First-principles data

According to PBE0-D3(BJ)//ωB97X-D3(BJ), the gas-phase reaction HfCl4 + SiH3NHSiH3 → Hf(N(SiH3)2)Cl3 + HCl (second reactant: a molecular model of an imide bridge; surface modeled: silicon nitride) (remark: not checked against measurements) has a H(products) − H(reactants) at 298 K of 55.0 kJ/mol.

At the r2SCAN+rVV10//PBE0-D3(BJ) level, the gas-phase reaction PtF2 → PtF + F (remark: not checked against measurements; spin-orbit coupling is treated only roughly) shows a 298 K enthalpy of reaction of 484.1 kJ/mol.

According to ωB97M(2)//PBE0-D3(BJ), the gas-phase reaction Zr(MeCp)(OiPr)3 → Zr(MeCp)(OH)(OiPr)2 + propene (remark: not checked against measurements) has a molar enthalpy of reaction, Δ_rH_m, at 298 K of 75.6 kJ/mol.

According to r2SCAN-D4//PBE0-D3(BJ), the gas-phase reaction Ti(NiPr2)(OMe)3 → Ti(NHiPr)(OMe)3 + propene (remark: not checked against measurements) has a molar enthalpy of reaction, Δ_rH_m, at 298 K of 73.5 kJ/mol.

According to ωB97M-V//PBE0-D3(BJ), the gas-phase reaction Mo(OEt)6 + NH3 → Mo(NH2)(OEt)5 + EtOH (remark: not checked against measurements) has a molar enthalpy of reaction, Δ_rH_m, at 298 K of 49.5 kJ/mol, a ΔrG (298 K, 1 bar) of 38 kJ/mol, a ΔrG (500 K, 1 bar) of 29 kJ/mol and a ΔrG (700 K, 1 bar) of 20 kJ/mol.

According to ωB97M-V//ωB97X-D3(BJ), the gas-phase reaction HfI4 + Si(OH)2(OSiH3)2 → Hf(OSi(OH)(OSiH3)2)I3 + HI (second reactant: a molecular model of a geminal silanol; surface modeled: silica) (remark: not checked against measurements; the new group bends back onto the metal, which a surface may not allow) has a H(products) − H(reactants) at 298 K of -38.2 kJ/mol, a reaction free energy ΔG at 100 °C and 1 bar of -25.0 kJ/mol, a reaction free energy ΔG at 200 °C and 1 bar of -21.1 kJ/mol, a reaction free energy ΔG at 300 °C and 1 bar of -17.1 kJ/mol and a reaction free energy ΔG at 400 °C and 1 bar of -13.2 kJ/mol.

According to PBE0-D3(BJ), the gas-phase reaction Mo(NEtMe)4 → MoH(NEtMe)3 + MeN=CHMe (remark: not checked against measurements; a ground state's spin is unsure) has a molar enthalpy of reaction, Δ_rH_m, at 298 K of 154.6 kJ/mol and a reaction entropy at 298 K and 1 bar of 215 J/(mol K).

At the r2SCAN-D4//ωB97X-D3(BJ) level, the metathesis reaction WCl6 + SiH(CH3)3 → WHCl5 + SiCl(CH3)3 in the gas phase (remark: not checked against measurements) shows a H(products) − H(reactants) at 298 K of -13.2 kJ/mol.

At the PBE0-D3(BJ) level, the gas-phase reaction Al(dmap)Cl2 → Al(CH3N(CH2)CH3)Cl2 + CH3CHO (dmap: 1-dimethylamino-2-propoxide) (remark: not checked against measurements) shows a 298 K enthalpy of reaction of 274.3 kJ/mol and a reaction entropy at 298 K and 1 bar of 203 J/(mol K).

According to ωB97M-V//PBE0-D3(BJ), the gas-phase reaction Ge(nPr)4 → GeH(nPr)3 + propene (remark: not checked against measurements) has a molar enthalpy of reaction, Δ_rH_m, at 298 K of 107.4 kJ/mol, a ΔrG (298 K, 1 bar) of 51 kJ/mol, a ΔrG (500 K, 1 bar) of 10 kJ/mol and a ΔrG (700 K, 1 bar) of -30 kJ/mol.

According to r2SCAN-D4//PBE0-D3(BJ), the gas-phase reaction Al(N(CH3)2)2F → Al(N(CH3)2)F + N(CH3)2 (remark: not checked against measurements) has a 298 K enthalpy of reaction of 349.8 kJ/mol.

At the r2SCAN+rVV10//PBE0-D3(BJ) level, the gas-phase reaction SiBr3N(CH3)2 → CH3NCH2 + SiHBr3 (remark: not checked against measurements) shows a 298 K enthalpy of reaction of 170.6 kJ/mol.

According to PBE0-D3(BJ)//ωB97X-D3(BJ), the gas-phase reaction Hf(CH3O)3Cp + Si(NH2)4 → Hf(NHSi(NH2)3)(CH3O)2Cp + CH3OH (second reactant: a molecular model of an amino group; surface modeled: silicon nitride) (remark: not checked against measurements; the new group bends back onto the metal, which a surface may not allow) has a H(products) − H(reactants) at 298 K of 30.0 kJ/mol.

According to ωB97M-V//ωB97X-D3(BJ), the gas-phase ligand exchange MoH2Cp2 + AlCl3 → MoH2CpCl + AlCpCl2 (remark: not checked against measurements) has a H(products) − H(reactants) at 298 K of 179.3 kJ/mol, a reaction free energy ΔG at 100 °C and 1 bar of 161.5 kJ/mol, a reaction free energy ΔG at 200 °C and 1 bar of 156.9 kJ/mol, a reaction free energy ΔG at 300 °C and 1 bar of 152.4 kJ/mol and a reaction free energy ΔG at 400 °C and 1 bar of 147.9 kJ/mol.

At the ωB97M-V//ωB97X-D3(BJ) level, the gas-phase silylation Ti(CH3)Cl3 + Si2H6 → Ti(SiH3)Cl3 + SiH3CH3 (remark: not checked against measurements) shows a H(products) − H(reactants) at 298 K of -2.9 kJ/mol, a reaction free energy ΔG at 100 °C and 1 bar of -2.6 kJ/mol, a reaction free energy ΔG at 200 °C and 1 bar of -1.7 kJ/mol, a reaction free energy ΔG at 300 °C and 1 bar of -0.6 kJ/mol and a reaction free energy ΔG at 400 °C and 1 bar of 0.7 kJ/mol.

According to ωB97M-V//PBE0-D3(BJ), the gas-phase reaction VCl4 + NH3 → VCl3(NH2) + HCl (remark: not checked against measurements) has a molar enthalpy of reaction, Δ_rH_m, at 298 K of 25.7 kJ/mol, a ΔrG (298 K, 1 bar) of 21 kJ/mol, a ΔrG (500 K, 1 bar) of 17 kJ/mol and a ΔrG (700 K, 1 bar) of 12 kJ/mol.

At the r2SCAN+rVV10//PBE0-D3(BJ) level, the gas-phase reaction AlF3 → AlF2 + F (remark: not checked against measurements) shows a 298 K enthalpy of reaction of 634.1 kJ/mol.

At the ωB97M-V//ωB97X-D3(BJ) level, the metathesis reaction In(CH3)3 + SiCl4 → In(CH3)2Cl + SiCl3CH3 in the gas phase (remark: not checked against measurements) shows a H(products) − H(reactants) at 298 K of -93.2 kJ/mol, a reaction free energy ΔG at 100 °C and 1 bar of -94.0 kJ/mol, a reaction free energy ΔG at 200 °C and 1 bar of -94.5 kJ/mol, a reaction free energy ΔG at 300 °C and 1 bar of -95.0 kJ/mol and a reaction free energy ΔG at 400 °C and 1 bar of -95.6 kJ/mol.

At the ωB97M-V//PBE0-D3(BJ) level, the gas-phase reaction BMe2(tBu) → BHMe2 + Me2C=CH2 (remark: not checked against measurements) shows a molar enthalpy of reaction, Δ_rH_m, at 298 K of 109.8 kJ/mol, a ΔrG (298 K, 1 bar) of 59 kJ/mol, a ΔrG (500 K, 1 bar) of 23 kJ/mol and a ΔrG (700 K, 1 bar) of -12 kJ/mol.

At the ωB97M-V//ωB97X-D3(BJ) level, the gas-phase reaction Ru(cyclo[CHCHCHCHN])(EtCp) + SiF(OSiH3)3 → Ru(EtCp)F + Si(OSiH3)3(cyclo[NCHCHCHCH]) (second reactant: a molecular model of a fluoride; surface modeled: silica) (remark: not checked against measurements) shows a H(products) − H(reactants) at 298 K of 237.4 kJ/mol, a reaction free energy ΔG at 100 °C and 1 bar of 223.8 kJ/mol, a reaction free energy ΔG at 200 °C and 1 bar of 221.2 kJ/mol, a reaction free energy ΔG at 300 °C and 1 bar of 218.7 kJ/mol and a reaction free energy ΔG at 400 °C and 1 bar of 216.4 kJ/mol.

At the PBE0-D3(BJ) level, the gas-phase reaction CH3NH2 → CH3 + NH2 shows a 298 K enthalpy of reaction of 347.7 kJ/mol and a reaction entropy at 298 K and 1 bar of 149 J/(mol K).

According to r2SCAN-D4//ωB97X-D3(BJ), the gas-phase reaction Hf(CH3O)3Cp + SiH3NHSiH3 → Hf(N(SiH3)2)(CH3O)2Cp + CH3OH (second reactant: a molecular model of an imide bridge; surface modeled: silicon nitride) (remark: not checked against measurements) has a H(products) − H(reactants) at 298 K of 37.5 kJ/mol.

According to ωB97M-V//ωB97X-D3(BJ), the addition MoOCl3(g) + H2O(g) → Mo(OH)2Cl3(g) (remark: not checked against measurements) has a H(products) − H(reactants) at 298 K of 2.0 kJ/mol, a reaction free energy ΔG at 100 °C and 1 bar of 60.9 kJ/mol, a reaction free energy ΔG at 200 °C and 1 bar of 76.3 kJ/mol, a reaction free energy ΔG at 300 °C and 1 bar of 91.3 kJ/mol and a reaction free energy ΔG at 400 °C and 1 bar of 106.1 kJ/mol.

According to PBE0-D3(BJ), the gas-phase reaction cyclo[CH(CH2CH3)CH2CH2CH2CH2] → cyclo[C(CH2CH3)CH2CH2CH2CH] + H2 (remark: not checked against measurements) has a 298 K enthalpy of reaction of 114.2 kJ/mol and a reaction entropy at 298 K and 1 bar of 117 J/(mol K).

At the r2SCAN-D4//ωB97X-D3(BJ) level, the abstraction MoO2Cl2(g) + CH3(g) → MoO2Cl(g) + CH3Cl(g) (remark: the same calculation in ωB97M-V missed its lab check on transition metals' reaction enthalpies) shows a H(products) − H(reactants) at 298 K of 93.5 kJ/mol.

At the r2SCAN-D4//PBE0-D3(BJ) level, the gas-phase reaction TaI5 → TaI4 + I (remark: not checked against measurements) shows a 298 K enthalpy of reaction of 184.7 kJ/mol.

According to r2SCAN-D4//ωB97X-D3(BJ), the gas-phase protolysis AlH(CH3)2 + HI → AlH(CH3)I + CH4 has a H(products) − H(reactants) at 298 K of -159.6 kJ/mol.

At the r2SCAN-D4//ωB97X-D3(BJ) level, the gas-phase ligand exchange SnCl4 + SiH3N(CH3)2 → Sn(N(CH3)2)Cl3 + SiH3Cl (remark: not checked against measurements) shows a H(products) − H(reactants) at 298 K of 20.2 kJ/mol.

At the r2SCAN-D4//PBE0-D3(BJ) level, the gas-phase reaction SiH3OCH(CH2N(CH3)2)(CH3) → SiH3OC(CH2)(CH3) + HN(CH3)2 (remark: not checked against measurements) shows a 298 K enthalpy of reaction of 65.4 kJ/mol.

At the PW6B95-D3(BJ)//ωB97X-D3(BJ) level, the gas-phase insertion pathway from AlH(CH3)2 + SiCl2 to Al(SiHCl2)(CH3)2 shows a H(products) − H(reactants) at 298 K of -142.8 kJ/mol.

According to PW6B95-D3(BJ)//ωB97X-D3(BJ), the gas-phase ligand exchange InCl3 + AlI3 → InCl2I + AlClI2 (remark: not checked against measurements) has a H(products) − H(reactants) at 298 K of -40.5 kJ/mol.

At the CCSD(T)//ωB97X-D3(BJ) level, the formation of NiH(CH3O)(CO)3 from Ni(CO)3 and CH3OH by gas-phase oxidative addition (remark: the same calculation in ωB97M-V missed its lab check on transition metals' reaction enthalpies; a large T1 diagnostic; the path may end in a higher isomer of the product) shows a H(products) − H(reactants) at 298 K of 104.1 kJ/mol.